Calculated properties

Q: What does r2SCAN give for Ti2SiB2 in No. 65?
A: The mass density is 4.22 g cm⁻³, the cohesive energy is 6.11 eV per atom and the D(E_F) is 0.234 per eV per atom.

Task: estimate the r²SCAN+U result for ZnMnTeO6 in P42nm.
Answer: mass density 6.09 g cm⁻³ and signed distance to the hull of all other phases (positive above) 10 meV/atom

Task: estimate the r2SCAN result for K3IrO5 in No. 71.
Answer: mass density 4.51 g cm⁻³, signed distance to the hull of all other phases (positive above) 55 meV/atom and cohesive energy 3.92 eV per atom

Task: estimate the r2SCAN result for chalcopyrite AgAlSe2 in No. 122.
Answer: mass density 4.94 g cm⁻³, signed distance to the hull of all other phases (positive above) -49 meV/atom and cohesive energy 3.62 eV per atom
Measurements on it find a density of 5.07 g/cm³ (chalcopyrite, X-ray).